| compound | theory | Pt spin magnetic moment ms [μ_B] |
|---|---|---|
| Pt | revPBE | 0.00 |